Simulation summary

Calculations on Hf(NEt2)4 adsorbed on Si(100)-(2×1), with one H on each dimer atom (coverage 0.42 per nm², intact) with r2SCAN+rVV10 yield a minimum non-bonding separation of adsorbate Hf from surface H of 3.58 Å, a largest Δd(C-H) on adsorption of -0.013 Å and a largest Δd(Hf-N) on adsorption of -0.012 Å.
With r2SCAN+rVV10, we obtain for Hf(NMe2)4 adsorbed on Ge(100)-(2×1), with one H on each dimer atom (coverage 0.78 per nm², intact) a minimum non-bonding separation of adsorbate Hf from surface H of 3.08 Å.